Simulation summary

Q: What does HSE06-D3(BJ)//r2SCAN+rVV10 give for the reaction O-H* + SiMe3(NMe2) → O-SiMe3* + HNMe2 (SiMe3(NMe2) = (dimethylamino)trimethylsilane) on Si0.5Ge0.5(100), with OH on each dimer's Si and H on its Ge, on alternate sides of the row (in-plane cell area 1.22 nm²) (remark: not checked against measurements; one random arrangement of the alloy)?
A: The ΔE_r for forming the adsorbed products from the non-interacting reactants is -1.45 eV, the overall reaction energy, separated reactants to separated products is -1.10 eV and the E_des of the gaseous product is 0.35 eV.

Task: estimate the r2SCAN result for Cl at the (10-13)[1-210] symmetric tilt grain boundary in hcp Ru (one solute atom per 0.67 nm²) (remark: not checked against measurements; the host has moments that may be an artifact).
Answer: free surface segregation energy E_seg (bulk Ru substitutional reference, most stable site on either fracture surface, exothermic negative) -6.57 eV

Task: estimate the HSE06 on r2SCAN geometries result for an O atom (bonded to 1 In and 3 Zn; 3.84 Å from the defect) at interstitial H (charge +1; as a hydroxyl; nearest metals In at 2.5 Å, In at 2.7 Å, In at 2.7 Å, Zn at 2.8 Å and Zn at 3.0 Å) in a-InGaZnO (In:Ga:Zn = 5:1:6) (remark: such values missed their lab check; a learned potential made the glass).
Answer: ¹⁷O QCC (C_Q) -3.42 MHz

Q: What does PBE0-D3(BJ)/SMD//B3LYP-D4 give for the Ge(GeH₃)(SiH₃)(OH)-GeH₃/H2O etch reaction (SiGe cluster model, Ge-Ge bond breaking, aqueous) (pure water, 3 explicit water molecules added, direct reaction, no adduct formed) (remark: this method missed its lab check; ωB97M-V's barriers for Ge and SiGe are far above those from measured etch rates)?
A: The free energy of activation ΔG_act (25 °C, max. rise from reactants or any prior minimum) is 143.1 kJ mol⁻¹ and the log10 of the per-bond transition state theory rate in s⁻¹ at 25 °C in pure H2O is -12.3.

Q: What does PBEsol give for layered hexagonal (held flat) AlN with B on 16.7% of the cation sites (clamped to the wurtzite phase's (0001) plane at -2% biaxial strain, one quasi-random Al40B8N48 cell) (remark: not checked against measurements)?
A: The cell parameter a is 2.964 angstrom and the cell length c is 5.064 angstrom.

Task: estimate the r2SCAN+rVV10 result for rock salt AlN with Ga on 16.7% of the cation sites (stress-free, one quasi-random Al40Ga8N48 cell) (remark: this method missed its lab check).
Answer: total energy difference with respect to the wurtzite phase 426.7 meV per formula unit

Task: estimate the ωB97M-V//ωB97X-D3(BJ) result for gaseous TaH2F (name: fluorodihydridotantalum) (remark: not checked against measurements; a ground state's spin is unsure).
Answer: adiabatic EA 0.64 eV and E(neutral) − E(anion) at the anion's equilibrium geometry 0.98 eV

Task: estimate the RPBE//rev-vdW-DF2 result for the reaction Mo((CH3)3CN)2(N(CH3)2)2* → Mo(CH3C(CH2)(CH3)N)((CH3)3CN)(N(CH3)2)2* + H* on Mo(110) precovered with 4.6 O per nm² (slab cell with a surface area of 1.75 nm²).
Answer: apparent activation energy relative to the gas-phase reactant 1.73 eV and TS energy shift, covered minus clean surface, gas-referenced 1.22 eV

Q: What does r2SCAN give for a Ge dangling bond (backed by two Ge and one O) near the interface of Al2O3 on Ge(001) (0.2 Å into the Ge from interface 2, the lower (001) face of Ge against Al2O3, Fermi level at the VBM of Ge, against H2 molecules) (remark: one site in one model; not checked against measurements)?
A: The defect formation energy with the hydrogen-passivated site as the starting structure, charge +1 is 0.52 eV, the defect formation energy with the hydrogen-passivated site as the starting structure, charge 0 is 0.57 eV and the defect formation energy with the hydrogen-passivated site as the starting structure, charge -1 is 0.51 eV.

Q: What does r2SCAN+rVV10 give for one Ti adatom on pseudomorphic 2 ML Ti/Ta(110) (remark: this method missed its lab check on metal adatoms; the added element's arrangement is assumed)?
A: The atomic adsorption energy with respect to the isolated atom (negative means binding) is -4.156 eV.

Task: estimate the ωB97M-V//ωB97X-D3(BJ) result for the gas-phase dissociation MoCl(NCMe)2⁺ → Mo(NCMe)2⁺ + Cl (NCMe: acetonitrile) (remark: not checked against measurements).
Answer: energy of dissociation at 0 K 3.32 eV

Task: estimate the r2SCAN+rVV10 result for isolated In atom on substrate-free 1H-MoS₂ single layer with a through-thickness S divacancy, one S atom missing from each face at the same lateral site (where the atom settles on the sheet).
Answer: In Bader charge 0.56 e, site-projected moment of In (Hirshfeld scheme) 0.00 Bohr magnetons, N↑ − N↓ 1 Bohr magnetons and distance of closest approach between In and Mo atoms 3.38 angstrom

Q: What does rev-vdW-DF2 give for the reaction Rh(acac)(CO)2* + O* → Rh(CO)2* + CH3C(O)2CHC(CH3)O* on Rh(111) (acac: acetylacetonate) (remark: the saddle is only one stage's, and another may be higher; DFT didn't follow the whole path)?
A: The d_TS(Rh-O), breaking bond is 2.07 angstrom, the forming C-O bond distance at the TS is 1.72 angstrom, the modulus of the imaginary harmonic frequency of the transition structure on a rigid slab is 327 1/cm, the transition-state net Bader charge of the adsorbate is -0.97 e and the zero-point energy correction to the forward activation energy is -0.03 eV.

Task: estimate the r2SCAN+rVV10 result for OH-covered amorphous HfO₂ (6.7 nm⁻²) at a HCl coverage of 5.0 nm⁻² (1.20 nm² slab cell) (remark: a rebuilt layer, which a real surface needn't reach; one patch of a glass that a learned potential made).
Answer: mean net atomic charge (Bader) before modification, surface O that gains 1 added H neighbors -1.31 e, mean atoms-in-molecules (AIM) Bader charge after the modification for surface O having 1 added H in its coordination shell -1.28 e, initial mean bond distance to back-bonded Hf neighbours, intact bonds, for surface O that takes up 1 added H 2.162 angstrom and mean bond distance from surface O carrying 1 added H to its back-bonded Hf neighbors, intact bonds, after modification 2.273 angstrom

Q: What does scalar-relativistic PBE0 give for a neutral Ru atom interacting with a neutral Pt atom in vacuum (most stable electronic state found, E = 0 for the dissociated atoms) (remark: not checked against measurements; lacks spin-orbit coupling, which matters here)?
A: The interatomic potential at 1.1 Å is 150.8 eV, the interatomic potential at 1.2 Å is 91.85 eV, the interatomic potential at 1.3 Å is 55.92 eV, the interatomic potential at 1.4 Å is 33.72 eV, the interatomic potential at 1.5 Å is 19.68 eV and the interatomic potential at 1.6 Å is 10.95 eV.

Q: What does harmonic transition-state theory on rev-vdW-DF2 give for the decomposition of chemisorbed or physisorbed CH₃C(C)CH₂ to surface-bound CH₃C(C)CH and H on Al/Ni-terminated NiAl(110) (remark: this method missed its lab check on barriers)?
A: The log10 k_fwd (s⁻¹) at 200 °C is 3.0, the log10 k_fwd (s⁻¹) at 300 °C is 4.7, the log10 k_fwd (s⁻¹) at 400 °C is 6.0 and the log10 k_b (s⁻¹ per site, unit coverages) at 300 °C is 5.3.

Task: estimate the r2SCAN-D4//ωB97X-D3(BJ) result for gaseous TaCl3(NMe2)⁻ (singlet, anion of: trichloro(dimethylamido)tantalum) (remark: a ground state's spin is unsure).
Answer: ΔE(singlet → triplet) excluding zero-point energy 0.10 eV

Task: estimate the ωB97M-V//ωB97X-D3(BJ) result for the gas-phase ion-pair formation e⁻ + YCl3(C2H4) → YCl3⁻ + C2H4⁺ + e⁻ (remark: not checked against measurements).
Answer: 0 K thermochemical limit for the reaction 9.59 eV

Task: estimate the PBEsol result for Pt(Ta) in WC-type tantalum nitride (remark: a doubtful electronic state; not checked against measurements).
Answer: change in defect formation energy at -1.5% volumetric strain under hydrostatic deformation 63 meV, change in defect formation energy at +1.5% volumetric strain under hydrostatic deformation -66 meV, formation energy shift under -2% in-plane biaxial strain on (001) 193 meV, formation energy shift under +2% in-plane biaxial strain on (001) -268 meV, ΔE_f at -1% strain under uniaxial stress along [100] 42 meV and ΔE_f at +1% strain under uniaxial stress along [100] -39 meV

Q: What does r2SCAN give for interstitial C in β-Si3N4 (P63/m) (charge +2, atom: N with 1 C at 1.39 Å and 3 Si at 1.85 to 1.96 Å, 1.4 Å from the defect)?
A: The ground-state Bader charge of N is -1.94 e and the shift in the QTAIM atomic charge of N from its value in the defect-free crystal is 0.37 e.

Task: estimate the r2SCAN+rVV10 result for an O atom (bonded to C and In) of gaseous isopropoxodimethylindium (InMe2(OiPr)) (gas phase, single molecule).
Answer: r(O-C) 1.41 angstrom and r(O-In) 2.02 angstrom

Task: estimate the HSE06 + Boltzmann transport with a constant mean free path result for NiAs-type rhodium monotelluride (relaxed using the r2SCAN functional) (remark: not checked against measurements).
Answer: transverse orbital magnetoresistance Δρ/ρ at Bλ = 100 T nm (averaged over three axes) 1.5 %, transverse orbital magnetoresistance Δρ/ρ at Bλ = 1000 T nm (averaged over three axes) 36 %, longitudinal orbital magnetoresistance Δρ/ρ at Bℓ = 100 T nm, averaged over three axes 0.66 % and longitudinal orbital magnetoresistance Δρ/ρ at Bℓ = 1000 T nm, averaged over three axes 15 %

Task: estimate the rev-vdW-DF2 result for the reaction MoOCl4* → MoOCl3* + Cl* on Si-terminated tetragonal MoSi2(112) (remark: the surface itself rearranges; the barrier may be too low, as DFT didn't follow the whole path; it probably has a faster way to split).
Answer: d_TS(Mo-Cl), breaking bond 3.25 angstrom, modulus of the imaginary harmonic frequency of the transition structure on a rigid slab 73 1/cm, transition-state net Bader charge of the adsorbate -1.60 e and zero-point energy correction to the forward activation energy -0.01 eV

Task: estimate the r2SCAN+rVV10 result for acetone adsorbed on α-cristobalite SiO2(101) with 4.9 single silanols per nm² (coverage 0.61 × 10¹⁴ cm⁻², molecular state).
Answer: shortest hydrogen bond donated by surface O-H groups, H···O distance 1.77 angstrom, largest Δr(C–O) upon adsorption 0.019 angstrom and largest C-C bond length change upon adsorption -0.015 angstrom